TaInSe2 (0001) (No. 187), top layer In, then Se; r²SCAN; work function φ 3.75 eV